Crystal & Symmetry & System & Method & Length of the most stretched Al–Al bond at 0% tensile strain [angstrom] & Length of the most stretched Al–Al bond at 1% tensile strain [angstrom] & Length of the most stretched Al–Al bond at 2.5% tensile strain [angstrom] & Length of the most stretched Al–Al bond at 5% tensile strain [angstrom] & Length of the most stretched Al–Al bond at 7.5% tensile strain [angstrom] & Length of the most stretched Al–Al bond at 10% tensile strain [angstrom] \\
\hline
Al & Fm$\bar{3}$m, no. 225 & under a constant hydrostatic pressure of 4 GPa, in tension along [100], other stresses relaxed, stress and strain counted from the hydrostatic state & r2SCAN & 2.783 & 2.793 & 2.808 & 2.835 & 2.864 & 2.895 \\